Calculated properties

ordered In0.5Ga0.375Al0.125N (P-4, No. 81), +3% biaxial strain parallel to (001)
functional: PBEsol
directional harmonic mean hole mass ⟨1/m_h*⟩⁻¹: 0.185 mₑ
E(ε) − E(0): 12.38 meV atom⁻¹
average in-plane normal stress (+ tensile, − compressive): 4.912 GPa

ordered Ga0.5Al0.5N (P3m1, No. 156)
functional: r2SCAN
directional harmonic mean hole mass ⟨1/m_h*⟩⁻¹: 0.701 mₑ

MgZrTiO5 (Amm2, No. 38), +1.5% [100]/[010] shear strain
functional: PBEsol
directional harmonic mean hole mass ⟨1/m_h*⟩⁻¹: 3.137 mₑ
E(ε) − E(0): 0.667 meV atom⁻¹
shear stress: 1.151 GPa

BaSc2HfO6 (P4/mmm, No. 123)
functional: PBEsol
remark: doubtful
directional harmonic mean hole mass ⟨1/m_h*⟩⁻¹: 0.999 mₑ

ordered Na0.5Li0.5O (P3m1, No. 156)
functional: PBEsol
remark: doubtful
directional harmonic mean hole mass ⟨1/m_h*⟩⁻¹: 2.316 mₑ

Al2S2Te (I41md, No. 109), at the lattice parameters of Ga2S2Te
functional: PBEsol
directional harmonic mean hole mass ⟨1/m_h*⟩⁻¹: 1.663 mₑ

Hf3ZrO8 (I-42m), +2.4% biaxial strain in the (100) plane
functional: PBE
remark: doubtful
directional harmonic mean hole mass ⟨1/m_h*⟩⁻¹: 1.458 mₑ

hexagonal La2O3 (P-3m1), -1.5% biaxial strain in the (11-20) plane
functional: PBEsol
remark: doubtful
directional harmonic mean hole mass ⟨1/m_h*⟩⁻¹: 1.504 mₑ

H4AsF (P63mc)
functional: PBE
remark: doubtful
directional harmonic mean hole mass ⟨1/m_h*⟩⁻¹: 4.268 mₑ

Pb2F2ClBr (P4mm, No. 99)
functional: optB86b-vdW
directional harmonic mean hole mass ⟨1/m_h*⟩⁻¹: 1.332 mₑ

In2GaAlO6 (P-6m2), -2.25% biaxial strain in the (0001) plane
functional: PBE+D3
remark: doubtful
directional harmonic mean hole mass ⟨1/m_h*⟩⁻¹: 2.168 mₑ

Cu3VSe2S2 (Cmm2, No. 35), (010) in-plane biaxial strain of +2.4%, no out-of-plane cell relaxation
functional: PBE
directional harmonic mean hole mass ⟨1/m_h*⟩⁻¹: 0.690 mₑ
E(ε) − E(0): 6.147 meV atom⁻¹
average in-plane normal stress (+ tensile, − compressive): 1.983 GPa